Calculated properties

one Ga atom on free-standing monolayer 1H-WSe2 with one W vacancy by r2SCAN+rVV10 (remark: not checked against measurements; the atom falls into the opening, which then holds it; a hop in from further out wasn't calculated; leaving the opening costs more) → barrier to pass through the sheet from where it lands (from above) 0.00 eV, barrier to pass through the sheet from where it lands (from below) 0.00 eV
amorphous Ga-Zn oxide (Ga:Zn = 1:1), H atom (of a hydroxyl; nearest O at 1.008 and 1.51 Å; its O has Ga at 1.90 Å (which has 3 O), Zn at 1.96 Å (4 O)) at interstitial H (charge -1; as a hydroxyl; nearest metals Ga at 2.2 Å, Ga at 2.4 Å, Zn at 2.4 Å, Zn at 2.6 Å and Zn at 2.7 Å) by LAK on r2SCAN geometries (remark: such values missed their lab check, which had only other elements; a learned potential made the glass; metals trap two of the electrons, and in HSE06 such forms are almost never as stable as charge +1; includes a lasting rearrangement of the glass) → quadrupole coupling C_Q of ²H 0.172 MHz, field-gradient asymmetry η 0.08
surface dissociation step N<sub>2</sub>(ad) → 2 N(ad) on molybdenum(110) with a pre-existing boron coverage of 23.2 atoms per nm², surface cell area 1.12 nm² by harmonic transition-state theory on RPBE//rev-vdW-DF2 → log10 of the backward rate constant in s⁻¹ (300 °C, per site at unit coverages) -6.9, log10 of the reaction probability per collision from the gas (300 °C) -12.0
reaction Hf(Cp)* → Hf* + (Cp)* on Hf/N-terminated HfN(100) by harmonic transition-state theory on optB88-vdW//rev-vdW-DF2 (remark: the same calculation in rev-vdW-DF2 missed its lab check on barriers; the program warned about an electronic state; the saddle has no imaginary mode on a rigid slab; close to its periodic image, so may depend on the cell's size; a much lower path may exist) → log10 of the forward rate constant in s⁻¹ (200 °C) -3.0, log10 of the forward rate constant in s⁻¹ (300 °C) -0.2, log10 of the forward rate constant in s⁻¹ (400 °C) 1.7, log10 of the backward rate constant in s⁻¹ (300 °C, per site at unit coverages) 7.6